{"formula": "hafnon (hafnium(IV) silicate)", "case": "H interstitial next to an Y atom occupying a Hf lattice site, charge 0, C1 symmetry, local vibrational mode: the 2nd highest of 4, a bend or wag of H across its bond to O", "xc": "HSE06 at r²SCAN's lattice", "harmonic wavenumber [cm-1]": 1187}
{"formula": "gaseous TaO2Br⁻", "case": "doublet, anion of: bromodioxotantalum", "xc": "ωB97X-D3(BJ)", "harmonic vibrational wavenumber (mode 1 of 6, in increasing order) [cm-1]": 83, "harmonic vibrational wavenumber (mode 2 of 6, in increasing order) [cm-1]": 125, "harmonic vibrational wavenumber (mode 3 of 6, in increasing order) [cm-1]": 210, "harmonic vibrational wavenumber (mode 4 of 6, in increasing order) [cm-1]": 315, "harmonic vibrational wavenumber (mode 5 of 6, in increasing order) [cm-1]": 891, "harmonic vibrational wavenumber (mode 6 of 6, in increasing order) [cm-1]": 958}